r2SCAN+rVV10 gives hexagonal BaZnGe (P63/mmc) a DOS near E_F (about ±0.2 eV) of 0.199 states/eV per atom. MACE-MPA-0+D3(BJ) (machine-learned potential) gives Ga3Al3TeSe2S3 (P31m) a compression modulus of 21 GPa. r2SCAN meta-GGA predicts that monoclinic B3PAsSb (Cm) has a cell volume per atom of 14 Å3/atom. rSCAN predicts that CuAu-ordered copper aluminum sulfide has a computed minimum direct band gap of 1.956 eV. Measurements on CuAlS2 (chalcopyrite, I-42d) find a band gap of 3.49 eV. HSE06 hybrid DFT predicts that cubic CaAuAgIn (F-43m) has a DOS near E_F (about ±0.2 eV) of 0.341 states/eV per atom, a mean magnitude of the group velocity on the Fermi surface of 10.58 10⁵ m/s, a shear modulus (VRH average) of 18.35 GPa, a Hill-averaged Young's modulus of 50.02 GPa, a single-crystal elastic constant C11 of 77.50 GPa and a single-crystal elastic constant C12 of 52.46 GPa. HSE06 hybrid DFT gives hexagonal Zn3Ag3Al2 (P-62m) a computed band gap of 0.0 eV. r2SCAN meta-GGA predicts that hexagonal ZnGa3 (P-6m2) (in the ZnAl3 lattice) has a DOS near E_F (about ±0.2 eV) of 0.319 states/eV per atom, a mean magnitude of the group velocity on the Fermi surface of 13.07 10⁵ m/s, a ħω_p (directional average) of 12.73 eV, a basal-plane Drude plasma energy ħω_p of 13.23 eV, a ħω_p,c of 11.68 eV and a direction-averaged ρλ of 5.403 10⁻¹⁶ Ω m². HSE06 hybrid DFT predicts that monoclinic Ba2SiGeO6 (P21) has a computed band gap of 5.8 eV.